Crystal & Case & Method & Remark & Binding energy E$_b$ of the nitrogen 1s level with respect to the vacuum level of the surface without adsorbates (calibrated to one measured line) [eV] & N 1s core-level shift with respect to the substrate line [eV] \\
\hline
β-Si$_3$N$_4$(0001) slab terminated by 6.0 NH$_2$ and 6.0 NH per square nanometer of surface & N atom (in Cl3H3N2W; bonded to H, N and W) of the adsorbed product of the step N-WCl4* + N2H4 → N-WCl3(NHNH2)* + HCl (earlier: WCl5 binds at N-H and loses Cl as HCl), coverage 0.67 × 10¹⁴ cm⁻² & HSE06 ΔSCF on r2SCAN+rVV10 geometries & its lab check passed, but had no case like this; the product may have lower forms & 402.34 & 1.90 \\